| crystal | space group | case | theory | remark | result |
|---|---|---|---|---|---|
| m-HfO₂ | - | Nb–O defect pair (Nb_Hf–Oᵢ), charge 0, spin 1/2, about C1 symmetry, nucleus: O with 1 O at 2.03 Å and 3 Hf at 2.08 to 2.20 Å, 2.03 Å from the atom with the most spin | HSE | this charge is never the stable one | isotropic ¹⁷O hyperfine coupling a -51.7 MHz; axial ¹⁷O hyperfine coupling b (A∥ = a + 2b) -65.8 MHz; quadrupole coupling eQVzz/h of ¹⁷O -4.07 MHz; field-gradient asymmetry η 0.34; net spin on the atom (in its Voronoi cell) 0.387 electrons; net s spin on the atom (in its PAW sphere) 0.009 electrons |
| IrO₂ | P4₂/mnm, No. 136 | Fe impurity, chemical potentials bounded by the elemental phases or spontaneous vacancy formation, competing compounds not considered | optB86b-vdW on r2SCAN geometries | the same calculation in r2SCAN missed its lab check; this route is in doubt | equilibrium activation energy of diffusion by Ir vacancies, from its most stable site (Ir-rich) 6.96 eV; equilibrium activation energy of diffusion by Ir vacancies, from its most stable site (O-rich) 4.12 eV |